At the HSE level, a sheet of HfSnSe10 shows a computed band gap of 0.00 eV. At the BLYP level, SrZrZn6Ge3 in P-6 shows an average volume per atom of 19.0 Å3/atom. At the LDA level, ordered Ge0.25Si0.75 in R3m, No. 160 (at p = 3 GPa) shows a wavenumber of the lowest-lying optical phonon at the Brillouin zone centre (negative if imaginary) of 89.74 cm-1. According to LDA (VWN), MgAl2SiO6 in P-3m1, No. 164 (biaxially strained by +1.5% in the (0001) plane) has a hole conductivity effective mass (directional harmonic mean) of 1.251 m_0. According to PET-OMat-S+D3(BJ) (machine-learned potential), ScInAlGaO6 in R3, No. 146 (biaxially strained by -2.25% in the (0001) plane) has an E(ε) − E(0) of 14.12 meV per atom and a mean biaxial stress (tension positive) of -9.666 GPa. According to GGA-PBEsol, MgHf2O5 in Cmcm, No. 63 (+1.5% strain applied along the [001] axis) has an E(ε) − E(0) of 1.830 meV per atom and a longitudinal stress in uniaxial tension (+) or compression (−) of 3.193 GPa. According to r²SCAN, GeSn2 in P-3m1, No. 164 (at p = 3 GPa) has a density of states within about 0.2 eV of the Fermi energy of 0.047 states/eV per atom. According to LDA, ZrSi5C6 in P3m1, No. 156 (keeping the TiSi5C6 lattice) has a computed band gap of 0.65 eV.